Computed values

Task: estimate the DFT (r2SCAN) result for the (11-20) surface of BaRhAg2In4 in R-3m (9.2 Å film).
Answer: surface energy 0.66 J/m2

Q: What does DFT-PBEsol give for a neutral missing H atom (V_H) in SrH4O2I2 in C2/m (periodic cell with 27 atoms)?
A: The net spin moment of the cell is 1 μB and the largest spin moment on one atom is 0.283 μB.

Task: estimate the DFT-PBEsol result for HfSn2SiO8 in Immm.
Answer: volume 11.2 Å³/atom

Task: estimate the DFT (r2SCAN) result for La3CrAlS7 in P6_3.
Answer: largest spin moment on one atom 3.549 μB

Q: What does hybrid DFT (HSE06) give for SrLaAgIn (110) in F-43m (film thickness 11.0 Å) (remark: doubtful: it includes the strain energy of another functional's geometry)?
A: The surface energy is 0.63 J/m2.

Task: estimate the r²SCAN+rVV10+SOC result for a neutral F interstitial (F_i) in famatinite-type InGa3N4 (32-atom host supercell, chemical potentials taken from the elemental phases) (remark: doubtful: it includes the strain energy of another functional's geometry).
Answer: defect formation energy 0.70 eV

Q: What does DFT (r2SCAN) give for a Nb substitutional on Ti (Nb_Ti) (next to 8 Ru) in Ti4MoRu3 in P4/mmm (on 1 of 16 sublattice sites)?
A: The density of states within about 0.4 eV of the Fermi level is 0.531 states/eV per atom.

Task: estimate the DFT (r2SCAN) result for USSe in Pnma.
Answer: energy of formation -1.74 eV/atom

Q: What does DFT (LDA) give for a Sb substitutional on Ni (Sb_Ni) (site 1 of 2) in Ni3GeS4 in I-42m (on 1 of 12 sublattice sites)?
A: The density of states within about 0.4 eV of the Fermi level is 0.695 states/eV per atom.

Task: estimate the r²SCAN+D3(BJ) result for Cs3NaTe4 (010) in Immm (film thickness 9.7 Å).
Answer: surface energy 0.40 J/m2

Q: What does DFT (r2SCAN) give for a Zn substitutional on Mg (Zn_Mg) (10-fold site) in Mg12Sc in I4/mmm (8.33% Zn doping)?
A: The lattice constant a is 10.03 Å, the lattice constant c is 5.710 Å, the mean distance from the doped site to its 10 nearest neighbours is 2.908 Å and the change in volume per atom is -4.469 %.

Task: estimate the r²SCAN+SOC result for Ag3Cu (001) in P4/nmm (film thickness 15.3 Å).
Answer: work function 4.14 eV

Q: What does hybrid DFT (HSE06) give for YLuS3 (110) in Cmcm (film thickness 10.7 Å)?
A: The ionization energy is 5.86 eV.

Task: estimate the EAM (force field) result for CoNiCuAl in F-43m.
Answer: shear modulus (Hill average) 36.16 GPa, Young's modulus (Hill average) 98.50 GPa, elastic constant C11 129.5 GPa, elastic constant C12 113.5 GPa, elastic constant C44 86.05 GPa and Poisson's ratio (Hill average) 0.362

Task: estimate the DFT (LDA) result for a Pb substitutional on In (Pb_In) in In6Ga2PtO8 in Fm-3m (on 1 of 12 sublattice sites) (remark: doubtful).
Answer: net spin moment of the cell 0.254 μB and largest spin moment on one atom 0.019 μB

Task: estimate the PBE0 result for SrGe2O5 in C2/c.
Answer: calculated widest gap near the Fermi level 5.088 eV and calculated gap between filled and empty levels 5.088 eV

Q: What does LDA+SOC give for a neutral missing Zn atom (V_Zn) in CaAgZn4 in F-43m (24-atom host supercell, chemical potentials taken from the elemental phases)?
A: The defect formation energy is 0.21 eV.

Task: estimate the DFT (r2SCAN) result for gallium tantalate (100) in Pna2_1 (film thickness 8.4 Å).
Answer: ionization energy 7.40 eV

Q: What does PET-OMat-S (machine-learned potential) give for a neutral missing P atom (V_P) (site 1 of 4) in InGa6P7 in Imm2 (28-atom host supercell, chemical potentials taken from the elemental phases)?
A: The defect formation energy is 3.11 eV.

Q: What does DFT (r2SCAN) give for a neutral missing Al atom (V_Al) (next to 9 Al and 2 Ru) in RuRhAl12 in Amm2 (periodic cell with 28 atoms)?
A: The density of states within about 0.4 eV of the Fermi level is 0.276 states/eV per atom.

Task: estimate the DFT (LDA) result for a Hf substitutional on Ti (Hf_Ti) (site 6 of 6) in Ti2CN in P3m1 (on 1 of 24 sublattice sites) (remark: doubtful: it includes the strain energy of another functional's geometry).
Answer: substitution energy 0.19 eV

Task: estimate the HSE12 result for CdHgZn2Te2Se2 in Pm (remark: doubtful: it includes the strain energy of another functional's geometry).
Answer: energy of mixing from CdHgZn2Te4 and CdHgZn2Se4 in the Pm structure 13.02 meV/atom

Task: estimate the MS2 result for K2Cu2SiC3 in I4mm (remark: doubtful: it includes the strain energy of another functional's geometry).
Answer: energy of formation 0.62 eV/atom

Q: What does DFT (r2SCAN) give for a Cl substitutional on Se (Cl_Se) in In2GaTe2Se in C2 (on 1 of 5 sublattice sites)?
A: The lattice constant a is 7.509 Å, the lattice constant b is 12.67 Å, the lattice constant c is 4.245 Å, the mean distance from the doped site to its 6 nearest neighbours is 3.155 Å and the change in volume per atom is 2.178 %.

Q: What does DFT-PBEsol give for KSrRhH6 (110) in F-43m (film thickness 10.8 Å)?
A: The surface energy is 0.41 J/m2.

Task: estimate the HSE12s result for Ba3Sr2Pd in Immm.
Answer: density of states within about 0.4 eV of the Fermi level 0.924 states/eV per atom

Q: What does hybrid DFT (HSE06) give for Fe3PdNi6 (001) in P2_1/m (film thickness 8.2 Å) (remark: doubtful: it includes the strain energy of another functional's geometry)?
A: The surface energy is 1.64 J/m2.

Q: What does PET-OMat-S (machine-learned potential) give for Eu2Mg4SiGe3 in Amm2?
A: The volume is 22.5 Å³/atom.

Q: What does DFT-PBEsol give for a neutral Si-on-Zr antisite (13-fold site) in Zr3Pt4Si4 in Immm (33-atom cell, from the pure elements)?
A: The defect formation energy is 3.68 eV.

Task: estimate the DFT (r2SCAN) result for Ba3IrO6 (010) in C2/m (film thickness 12.0 Å) (remark: not the ground state).
Answer: ionization energy 3.90 eV

Task: estimate the hybrid DFT (HSE06) result for a Cd substitutional on Pd (Cd_Pd) (site 2 of 3) in Pd3Cu3In2 in Pmmm (on 1 of 12 sublattice sites).
Answer: density of states within about 0.4 eV of the Fermi level 0.293 states/eV per atom

Q: What does DFT-PBEsol give for a Pd substitutional on W (Pd_W) (site 1 of 2) in gamma-tungsten trioxide (on 1 of 8 sublattice sites) (remark: doubtful)?
A: The substitution energy is 10.89 eV.